compound	symmetry	case	theory	remark	result
CaMnSb2	No. 129	-	PBEsol	not the ground state	net magnetization 0.77 μB per atom
HfCoNi4	No. 216	neutral Hf vacancy (VHf), 24-atom cell	HSE06	-	mean density of states in a window of roughly ±0.4 eV centred on EF 0.445 states/eV per atom; spin polarization near EF -48.97 %; net spin magnetic moment per cell 14.49 μB; highest spin magnetic moment among all atomic sites 2.391 μB
Pt2Ni5Ga2	C2/m	-	PET-OMat-S (machine-learned potential)	-	bulk modulus K 188 GPa
BaSbO2Cl	No. 63	(100)-oriented surface, 5.8 Å film	r2SCAN+D3(BJ)	-	electron affinity χ 3.40 eV